Calculated properties

A N-on-O substitution in orthorhombic SBT in No. 36 (site 8b, first coordination shell 1 × Ta, average site–Ta distance 1.89 Å) was studied in r2SCAN with HSE06 band edges (remark: an unsure finite-size correction; the host's gap is unsure; this method missed its lab check), where its trap level Et − Ev (5+/3+) equals 1.87 eV and its trap depth Ec − Et (5+/3+) equals 1.89 eV.
Within r2SCAN meta-GGA, interstitial Co in Si-rich a-SiN:H (13 at.% H) (average of the lowest-energy sites of the cells) (remark: not checked against measurements; the glass is a bond-switching model; charge or spin leaves the guest in some cells; inside a band) is found to have a trap level Et − Ev (2+/1+) of -0.39 eV.
A Ce-on-Ge substitution in alpha-quartz germanium oxide in No. 152 was studied in DD-RSH-CAM (remark: less sure for a partly filled d or f shell; the host's gap may be too wide; not checked against measurements), where its trap level Et − Ev (1+/0) equals 2.80 eV, its trap depth Ec − Et (1+/0) equals 5.58 eV, its trap level Et − Ev (0/1−) equals 6.53 eV and its trap depth Ec − Et (0/1−) equals 1.85 eV.
Within DD-RSH-CAM, a W-on-Al substitution in cubic ordered AlSb0.125As0.875 in No. 216 (ordered alloy, 16e site, 3 As + 1 Sb neighbours at a mean 2.49 Å) (remark: spin-orbit coupling matters here, and is left out; less sure for a partly filled d or f shell) is found to have a trap level Et − Ev (1+/0) of 1.18 eV and a trap depth Ec − Et (1+/0) of 0.60 eV.
Within HSE06 hybrid DFT, a Mg–vacancy defect pair (Mg_Hf–V_O) in monoclinic hafnium dioxide (4-coordinate O site, mean O–Hf bond length 2.20 Å, spin-only moments 1 μB (charge -1) and 0 μB (charge -2), charge -1 in a higher-lying local minimum) is found to have a trap level Et − Ev (1−/2−) of 4.32 eV and a trap depth Ec − Et (1−/2−) of 1.40 eV.
Within r2SCAN meta-GGA, a La–Na defect pair (La_Ca–Na_Ca) in fluorite calcium difluoride (minimum-energy configuration at every charge state) (remark: not checked against measurements) is found to have a trap level Et − Ev (0/1−) of 7.87 eV, a pressure dependence of the (0/-1) level above EV, d(ET − EV)/dP of 31 meV/GPa and a linear pressure coefficient of E_CBM − ε(0/-1) of 36 meV/GPa.
Within dielectric-dependent range-separated hybrid r2SCAN, Mg_S in free-standing monolayer 2H-MoS2 (remark: such values missed their lab check) is found to have a trap level Et − Ev (2+/1+) of -0.08 eV, a trap depth Ec − Et (2+/1+) of 2.83 eV, a Fermi-level position of the +2/+1 charge-state transition, with the vacuum level as zero of -6.74 eV, a trap level Et − Ev (1+/0) of 0.94 eV, a trap depth Ec − Et (1+/0) of 1.81 eV and a Fermi-level position of the +1/0 charge-state transition, with the vacuum level as zero of -5.72 eV.
A Gd-on-Hf substitution in CdI2-type hafnium disulphide was studied in r2SCAN+rVV10 with HSE06 band edges + a hydrogenic model with r2SCAN's band mass (remark: this method missed its lab check; 4f levels left out), where its trap level Et − Ev (0/1−) equals 0.03 eV and its trap depth Ec − Et (0/1−) equals 1.82 eV.
Within DD-RSH-CAM, a Ga-on-Mg substitution in tetragonal ordered Mg0.5Zn0.5Se in No. 115 (alloy with ordered site occupancies) (remark: a lower state may be missing; this method missed its lab check) is found to have a trap level Et − Ev (1+/1−) of 3.41 eV and a trap depth Ec − Et (1+/1−) of 0.34 eV.
Within r2SCAN meta-GGA, a C-on-O substitution in hexagonal lanthanum(III) oxide (M_tot = 2 μ_B at q = +2, M_tot = 1 μ_B at q = +1) (remark: one charge is never the lowest (negative U); this method missed its lab check) is found to have a trap level Et − Ev (2+/1+) of 2.28 eV and a trap depth Ec − Et (2+/1+) of 1.95 eV.
An interstitial Al atom in rhombohedral Bi3SbTe6 in No. 166 (alloy with ordered site occupancies) was studied in HSE06 hybrid DFT (remark: a lower state may be missing; spin-orbit coupling matters here, and is left out; this method missed its lab check), where its trap level Et − Ev (3+/1+) equals 0.40 eV.
Within r2SCAN meta-GGA, Fe on Hf's site in HfSiO4 in I41/amd (net spin 6 μB at charge 0 and 5 μB at charge -1) (remark: the spin is unsure; this method missed its lab check) is found to have a trap level Et − Ev (0/1−) of 0.12 eV and a trap depth Ec − Et (0/1−) of 5.87 eV.
Within r2SCAN meta-GGA, a Zn–O defect pair (Zn_Si–O_i) in diamond cubic elemental silicon in No. 227 (μ_tot(q = 0) = 0 μB, μ_tot(q = -1) = 1 μB, q = 0 in a metastable atomic configuration) (remark: this method missed its lab check) is found to have a trap level Et − Ev (0/1−) of 0.44 eV and a trap depth Ec − Et (0/1−) of 0.33 eV.
Within HSEsol, a Zn-site vacancy in cubic zinc telluride (minimum-energy configuration at every charge state) (remark: not checked against measurements) is found to have a trap level Et − Ev (1−/2−) of 0.42 eV, a pressure dependence of the (-1/-2) level above EV, d(ET − EV)/dP of 2 meV/GPa and a linear pressure coefficient of E_CBM − ε(-1/-2) of 100 meV/GPa.
Within r2SCAN with HSE06 band edges, a Cd-on-C substitution in orthorhombic silicon carbodiimide nitride in No. 41 (remark: an unsure finite-size correction; the host's gap may be too narrow) is found to have a trap level Et − Ev (3+/2+) of 1.05 eV and a trap depth Ec − Et (3+/2+) of 4.72 eV.
C on O's site next to Fe on Ga's site in β-Ga2O3 in C2/m (in its lowest form at each charge) was studied in DD-r2SCAN (remark: the pair may not be bound; not checked against measurements), where its trap level Et − Ev (1+/0) equals 3.39 eV, its pressure dependence of the (+1/0) level above EV, d(ET − EV)/dP equals 4 meV/GPa and its linear pressure coefficient of E_CBM − ε(+1/0) equals 41 meV/GPa.